Calculated properties

aqueous [TaF(OH)4(H2O)] complex, octahedral, S = 0 / ωB97M-V/SMD//B3LYP-D4 with no outer waters / Wiberg index W_Ta–F 0.61 / minimum tantalum–hydroxide Wiberg bond index 0.85 / highest Wiberg bond index (WBI) between Ta and a hydroxide ligand 0.92 / Wiberg bond index (WBI) of the Ta–water bond 0.29
monoanion [TaF6]⁻ in water solution, octahedral, S = 0 / ωB97M-V/SMD//B3LYP-D4 with no outer waters / Wiberg index W_Ta–F 0.70